Calculated properties

HSE06 gives Na2PtS2 (space group Immm, orthorhombic) (uniaxially strained by -0.8% along [010]) a calculated energy band gap of 1.82 eV.

HISS+SOC gives SrPdS2O (space group Cmcm, orthorhombic) (remark: doubtful: it relaxed to a cell whose proportions differ from the given one's by over 8%) a calculated energy band gap of 0.93 eV.

vdW-DF gives SnPt2S2Se4 (space group P3m1, trigonal) (uniaxially strained by +1.2% along [1-100]) a calculated energy band gap of 0.00 eV.

M05-2X gives InSbSSe2 (space group P3m1, trigonal) (uniaxially strained by -0.5% along [11-20]) a calculated energy band gap of 2.82 eV.

r2SCAN+rVV10 gives Y4CuAuZn2 (space group Pmm2, orthorhombic) (using the Y4CdAuZn2 cell parameters) a calculated energy band gap of 0.00 eV.

HSE06 gives BaMgPH (space group P4/nmm, tetragonal) (using the BaMgAsH cell parameters) a calculated energy band gap of 2.23 eV.

TM gives LiLa2AuO2Se2 (space group P-4m2, tetragonal) a calculated energy band gap of 1.43 eV.

optB86b-vdW predicts that Fe2Co2Pd4As3P (space group Fmm2, orthorhombic) (+3.6% shear deformation between [010] and [001]) has a calculated energy band gap of 0.00 eV.

WC gives Al2GaP2As (space group I4mm, tetragonal) (under biaxial strain of +1.5% in the (110) plane) a calculated energy band gap of 0.00 eV.

GW (G₀W₀@PBEsol) predicts that IrF3 (space group R-3c) has a calculated energy band gap of 2.46 eV.

mBEEF gives YZnSbO (space group P4/nmm, tetragonal) a calculated energy band gap of 0.32 eV.

TPSS predicts that Ag2HgSiSeTe3 (space group Cm, monoclinic) (Cm site ordering, fraction of unlike pairs = 50%) has a calculated energy band gap of 0.00 eV.